DFT results

O2 on Cr(110), with oxygen at 3/4 ML
functional: PET-MAD (a learned potential)
E_act (O2 diss.): 0.00 eV
adsorption energy of dissociatively adsorbed O2: -7.67 eV

a Σ17(410) grain boundary in Cu with S in hole 1 and O for its tight atom
functional: PET-MAD (a learned potential)
energy of segregation per defect: -1.02 eV
grain boundary energy per unit area: -0.281 J/m^2
GB expansion e_GB: 1.41 angstrom